{"compound": "Pt_Ru substitutional defect in amorphous Ru80P20", "system": "averaged over sites", "method": "r2SCAN meta-GGA", "remark": "this method missed its lab check; a learned potential made the glass; sites were chosen for an easy hop of the host's atom", "ΔE_a vs Ru self-diffusion, vacancy hop (barrier difference − binding) [eV]": -0.22}